Computed values

According to RPBE, one adsorbed Sn atom on an Ag(111) substrate (unreacted on the surface) (remark: the same calculation in r2SCAN+rVV10 missed its lab check) has a −E_ads, relative to the free atom (positive for stable adsorption) of 2.24 eV.

At the r²SCAN+rVV10 level, one antimony atom adsorbed on a 1T-phase HfS2 monolayer (unreacted on the surface) (remark: this method missed its lab check) shows a −E_ads, relative to the free atom (positive for stable adsorption) of 0.48 eV.